Simulation summary

r2SCAN run on cadmium sulfide (CdS) (P6_3mc), growth-type intrinsic stacking fault (I1) on (0001), normal strain of +3% across the plane (positive = tensile), σ⊥ held at the resulting value and its work included finished: expansion normal to the fault plane = 0.006 angstrom, −eΔφ across the fault, going toward the cation face (φ = electrostatic potential) = -0.030 eV
r2SCAN run on aluminum nitride (AlN) (P6_3mc), (10-10) IDB*, n-type, carrier concentration 10×10²⁰ cm⁻³ finished: expansion normal to the fault plane = 0.033 angstrom
r2SCAN run on zinc selenide (ZnSe) (F-43m), intrinsic-type stacking fault on the (111) plane, p = 10×10²⁰ cm⁻³ finished: expansion normal to the fault plane = 0.026 angstrom
r2SCAN run on BAs (F-43m), (110) antiphase boundary, translated parallel to the fault from the ideal position, 2×10²⁰ conduction electrons per cm³ finished: expansion normal to the fault plane = -0.001 angstrom
r2SCAN run on BN (F-43m), (110) antiphase boundary, with in-plane displacement from the ideal configuration, biaxial strain ε∥ = +2% finished: expansion normal to the fault plane = 0.071 angstrom
r2SCAN run on indium arsenide (InAs) (F-43m), intrinsic-type stacking fault on the (111) plane, in-plane biaxial strain of −2% (negative = compressive) finished: expansion normal to the fault plane = 0.01 angstrom, −eΔφ across the fault, going toward the cation face (φ = electrostatic potential) = 0.013 eV
r2SCAN run on zinc oxide (ZnO) (P6_3mc), (0001) lamella of four cubic-stacked layers, two-interface total finished: expansion normal to the fault plane = 0.049 angstrom, −eΔφ across the fault, going toward the cation face (φ = electrostatic potential) = -0.332 eV
r2SCAN run on gallium nitride (GaN) (P6_3mc), intrinsic I2 fault on the (0001) plane, 2% biaxial tensile strain in the plane finished: expansion normal to the fault plane = 0.015 angstrom, −eΔφ across the fault, going toward the cation face (φ = electrostatic potential) = -0.256 eV
r2SCAN run on zirconium nitride (ZrN) (Fm-3m), (111) coherent twin boundary with an anion twin plane (remark: rough) finished: expansion normal to the fault plane = 0.18 angstrom
r2SCAN run on intrinsic SF on (111) in a disordered face-centred cubic Ag0.75Mg0.25 alloy, no segregation (remark: rough) finished: expansion normal to the fault plane = 0.04 angstrom
r2SCAN run on halfway point of 1/6[11-2] slip on the (111) plane in random fcc Ag0.917Mg0.083, no segregation (remark: rough) finished: expansion normal to the fault plane = 0.05 angstrom
r2SCAN run on Cu-Pt compound Cu3Pt (Pm-3m), (111) superlattice intrinsic stacking fault, displacement vector 1/3[-1-12] (remark: rough) finished: expansion normal to the fault plane = -0.02 angstrom
r2SCAN run on Si (Fd-3m), intrinsic stacking fault on (111), in a short supercell finished: expansion normal to the fault plane = 0.039 angstrom
r2SCAN run on ZnS (F-43m), intrinsic stacking fault on (111), with 10×10²⁰ free holes per cm³ finished: expansion normal to the fault plane = 0.021 angstrom
r2SCAN run on intrinsic (111) stacking fault in compositionally disordered zinc-blende GaAs0.75Sb0.25, no segregation finished: expansion normal to the fault plane = 0.034 angstrom
r2SCAN run on beryllium oxide (BeO) (P6_3mc), (0001) ESF finished: expansion normal to the fault plane = 0.02 angstrom, −eΔφ across the fault, going toward the cation face (φ = electrostatic potential) = -0.401 eV
r2SCAN run on aluminum antimonide (AlSb) (F-43m), (110) antiphase boundary, n-type, carrier concentration 10×10²⁰ cm⁻³ finished: expansion normal to the fault plane = 0.178 angstrom
r2SCAN run on Au (Fm-3m), intrinsic-type stacking fault on the (111) plane, normal strain of +3% across the plane (positive = tensile), σ⊥ held at the resulting value and its work included (remark: rough) finished: expansion normal to the fault plane = 0.03 angstrom
r2SCAN run on SiC (P6_3mc), (0001) 1SSF(2,4), 6H, Zhdanov sequence along the outward normal of the Si face finished: expansion normal to the fault plane = 0.00 angstrom, −eΔφ across the fault, going toward the cation face (φ = electrostatic potential) = 0.000 eV
r2SCAN run on NiAl (Pm-3m), antiphase boundary on (110), with a shift of 1/2[1-11], after sliding sideways from the ideal structure (remark: rough) finished: expansion normal to the fault plane = 0.09 angstrom
r2SCAN run on the midpoint of the slip by 1/2[1-11] on (110) in a random bcc W0.25Mo0.75 alloy, without segregation (remark: rough) finished: expansion normal to the fault plane = 0.19 angstrom
r2SCAN run on gallium arsenide (GaAs) (F-43m), (110) antiphase boundary, with in-plane displacement from the ideal configuration, biaxial strain ε∥ = +2% finished: expansion normal to the fault plane = 0.045 angstrom
r2SCAN run on the intrinsic stacking fault on (111) in a random fcc Ag0.917Al0.083 alloy, without segregation (remark: rough) finished: expansion normal to the fault plane = 0.02 angstrom
r2SCAN run on I2 stacking fault on (0001) in a random wurtzite Zn0.833Cd0.167O alloy, no segregation finished: expansion normal to the fault plane = 0.026 angstrom
r2SCAN run on indium phosphide (InP) (P6_3mc), (10-10) IDB* finished: expansion normal to the fault plane = 0.09 angstrom
r2SCAN run on intrinsic SF on (111) in a disordered face-centred cubic Au0.917In0.083 alloy, no segregation (remark: rough) finished: expansion normal to the fault plane = 0.05 angstrom
r2SCAN run on intrinsic (111) stacking fault in compositionally disordered zinc-blende Ga0.833In0.167As, no segregation finished: expansion normal to the fault plane = 0.031 angstrom
r2SCAN run on Ir (Fm-3m), intrinsic-type stacking fault on the (111) plane, in-plane biaxial strain of −2% (negative = compressive) (remark: rough) finished: expansion normal to the fault plane = 0.03 angstrom
r2SCAN run on ZnTe (F-43m), coherent twin boundary on (111), a rotation twin finished: expansion normal to the fault plane = 0.018 angstrom, −eΔφ across the fault, going toward the cation face (φ = electrostatic potential) = -0.009 eV
r2SCAN run on Rh (Fm-3m), coherent (111) twin boundary, 3% out-of-plane compression, with work against the resulting constant stress counted in the energy (remark: rough) finished: expansion normal to the fault plane = -0.01 angstrom
r2SCAN run on intrinsic stacking fault on (111) in a random diamond-cubic Ge0.75Sn0.25 alloy, no segregation finished: expansion normal to the fault plane = 0.03 angstrom
r2SCAN run on CdTe (F-43m), extrinsic stacking fault on (111) finished: expansion normal to the fault plane = 0.021 angstrom, −eΔφ across the fault, going toward the cation face (φ = electrostatic potential) = 0.015 eV